DFT results

| Crystal | Space group | Theory | Reflectance at 450 nm [%] | Reflectance at 550 nm [%] | Reflectance at 633 nm [%] | Reflectance at 650 nm [%] |
|---|---|---|---|---|---|---|
| Li6AuSn | R-3m | r²SCAN | 46 | 62 | 66 | 65 |
| Ba3CaMg4 | P4/mmm, #123 | r²SCAN | 56 | 56 | 52 | 51 |
| orthorhombic MoGe2 | - | r²SCAN | 50 | 49 | 46 | 46 |
| Mg5Au6Sn | Cmmm, #65 | r²SCAN | 81 | 81 | 82 | 82 |
| Mn3Rh4Si | I4/mmm, #139 | r²SCAN | 46 | 50 | 54 | 55 |
| MgRhAl3 | Pnma, #62 | r²SCAN | 62 | 64 | 67 | 67 |
| YPtGa | Pnma | r²SCAN | 42 | 47 | 52 | 52 |
| ScZrPt4Si2 | Amm2, #38 | r²SCAN | 52 | 52 | 50 | 49 |
| Zr2TiIr2In3 | Amm2, #38 | r²SCAN | 53 | 56 | 61 | 60 |
| Ca2Pt7GaSi3 | I-4m2, #119 | r²SCAN | 55 | 59 | 60 | 59 |
| ScPt4Zn3 | I4/mmm, #139 | r²SCAN | 55 | 57 | 57 | 58 |
| Ba2Sr3Zn2 | Cmmm, #65 | r²SCAN | 45 | 56 | 61 | 63 |
| Nb4GaAl | P4/mcc, #124 | r²SCAN | 55 | 57 | 56 | 57 |
| Co3Ru | P-6m2, #187 | r²SCAN | 70 | 71 | 73 | 73 |
| LaCu3Ge | Cmcm, #63 | r²SCAN | 43 | 50 | 62 | 64 |
| Pd5Al6 | Immm, #71 | r²SCAN | 32 | 59 | 74 | 75 |
| Zr2NiRh5 | Pbam, #55 | r²SCAN | 58 | 49 | 48 | 51 |
| YMg2Pd9 | P4/mmm | r²SCAN | 58 | 53 | 50 | 50 |
| DyWC2 | Pnma, #62 | r²SCAN | 44 | 47 | 49 | 49 |
| Mg6ZnSn | Amm2, #38 | r²SCAN | 85 | 85 | 85 | 85 |
| TiNbIn | C2/m | r²SCAN | 52 | 53 | 52 | 52 |
| Pd5Pt2Cu | Immm, #71 | r²SCAN | 68 | 74 | 76 | 76 |
| LaIr2P | P6222, #180 | r²SCAN | 53 | 54 | 53 | 52 |
| Sr2Mg6RhIr | Fm-3m, #225 | r²SCAN | 48 | 43 | 39 | 38 |
| Bi8S3 | R-3m, #166 | r2SCAN+rVV10 | 61 | 54 | 52 | 51 |
| La2RhPt | P21/m, #11 | r²SCAN | 56 | 56 | 53 | 53 |
| Ti2W3As4 | Cm, #8 | r²SCAN | 47 | 48 | 51 | 51 |
| Sr2Ca3Si7 | P-62m, #189 | r²SCAN | 42 | 36 | 35 | 35 |
| K3ScZr2S6 | C2/m, #12 | r²SCAN | 25 | 15 | 12 | 11 |
| YbCu4Ag | F-43m | r²SCAN | 56 | 58 | 59 | 61 |
| Hf3TiAl8 | R3m, #160 | r²SCAN | 59 | 59 | 59 | 59 |
| SrCu2Sb2 | I4/mmm, #139 | r²SCAN | 46 | 48 | 48 | 48 |